DFT results

| Formula | Symmetry | System | Theory | Remark | Result | experimental value |
|---|---|---|---|---|---|---|
| PbTe (lead(II) telluride) | P6$_{3}$/mmc, #194 | uniaxial [0001] strain of -2% | HSE | - | calculated lowest direct band-gap energy E$_{dir}$ 0.369 eV; median optical excitation energy 2.984 eV; strain energy per atom 2.195 meV per atom; applied uniaxial stress (σ > 0 for tension) -1.004 GPa | unstrained PbTe (rocksalt, Fm-3m): smallest direct gap 0.32 eV (300 K) |
| PdAgCuSe$_{4}$ | Imma, #74 | - | HSE | doubtful: it includes the strain energy of another functional's geometry | formation energy from the elements -0.1 eV/atom | - |
| NiHgF$_{6}$ | R$\bar{3}$, #148 | - | GGA-PBEsol | doubtful | harmonic mean of the directional hole effective masses 3.672 m₀ | - |
| Sc$_{4}$CdCu$_{2}$Zn | R$\bar{3}$m, #166 | biaxially strained by +1.5% in the (0001) plane | HSE | - | volume 19 Å³ per atom | - |